r²SCAN gives HfMo2O8 (P-31c) a volumetric mass density of 4.68 g/cm^3, an energy above the convex hull of competing phases of -6 meV atom⁻¹ and a cohesion energy of 6.21 eV per atom.